According to r2SCAN, CaNiO3 in P6322 has a net moment of 0.00 μB/atom. At the r2SCAN level, RbNa2Zn3As3 in P-62m shows a net moment of 0.00 μB/atom. According to r²SCAN+rVV10, Cu3O4 in C2/m (remark: the magnetic order is undecided) has a net moment of 0.14 μB/atom. According to r²SCAN+rVV10, RbMnCu3As2 in Pnma (remark: the magnetic order is undecided) has a net moment of 0.00 μB/atom. At the r2SCAN level, La10Tl3I4 in P31m shows a net moment of 0.13 μB/atom. At the PBE level, BiF3 in Fm-3m shows a net moment of 0.00 μB/atom. According to r2SCAN, BiMnRuO6 in P-31c has a net moment of 0.00 μB/atom. According to HSE06, LuHfNbO6 in Pc has a net moment of 0.00 μB/atom. According to r2SCAN, RbU2O6 in Pmc21 has a net moment of 0.00 μB/atom. According to r2SCAN, KRh3B2 in P6/mmm has a net moment of 0.00 μB/atom. According to PBE, calcium imide in Cmcm has a net moment of 0.00 μB/atom. According to r2SCAN, Mn2FeNi in P4/mmm has a net moment of 2.76 μB/atom. At the r²SCAN+rVV10 level, Ca5GeAs2 in Cmcm shows a net moment of 0.00 μB/atom. According to PBE, Nb5GaSn2 in I4/mcm has a net moment of 0.00 μB/atom. According to r2SCAN, Na3AuO2 in Ibam has a net moment of 0.00 μB/atom. At the r²SCAN+rVV10 level, Hf5CrTe2 in I4/mcm shows a net moment of 0.00 μB/atom.